KAgMgSeS (space group P-1) by GGA-PBEsol → formation enthalpy -0.93 eV per atom
H4FeO2Br2 (space group C2/m) by r2SCAN meta-GGA → formation enthalpy -0.99 eV per atom
Hf2ZrRh (space group P4/mmm) by GGA-PBEsol → formation enthalpy -0.46 eV per atom
ordered HgS0.6Te0.4 (space group Imm2) by HSE06 hybrid DFT (remark: doubtful: it includes the strain energy of another functional's geometry) → formation enthalpy -0.24 eV per atom
HfCu2 (space group P6/mmm) by GGA-PBEsol → formation enthalpy -0.16 eV per atom
Rb2InBi (space group Cmcm) by r2SCAN meta-GGA → formation enthalpy -0.29 eV per atom
Hg2AlBiO6 (space group R3) by r2SCAN meta-GGA → formation enthalpy -1.23 eV per atom
CaAgZn2Al (space group Imm2) by DFT-LDA → formation enthalpy -0.27 eV per atom